Calculated properties

- Ta2NbIr in Fm-3m: PET-MAD-S 1.6 (machine-learned potential) frequency of the lowest Γ-point optical mode (negative values denote imaginary frequencies) 117.3 1/cm
- RuAl2 in Fm-3m: OFR2 DOS near EF (about ±0.2 eV) 0.412 states/eV per atom, average band velocity magnitude at EF 7.595 10⁵ m/s
- VTe2 in P-3m1: BEEF-vdW net magnetization 0.40 μB per atom
- CsPbSb in R3m: DFT-PBEsol frequency of the lowest Γ-point optical mode (negative values denote imaginary frequencies) 49.47 1/cm, orientation-averaged phonon thermal conductivity at room temperature 0.998 W/m-K, κL perpendicular to c at room temperature 0.946 W/m-K, c-axis κ_lat at room temperature 1.102 W/m-K, average lattice thermal conductivity of the isotopically pure crystal at room temperature 0.999 W/m-K
- LaHgSbO in P4/nmm: MACE-MPA-0 (machine-learned potential) ΔHf -1.65 eV per atom
- BiSeO in I4/mmm, uniaxially strained by +1% along [001]: DFT-PBEsol volume 20.4 Å^3/atom
- TaMoNb4W6 in I4/mmm: DFT-PBEsol bulk elastic modulus 261 GPa
- PtAgCu3 in Cm: r2SCAN+rVV10 DOS near EF (about ±0.4 eV) 0.325 states/eV per atom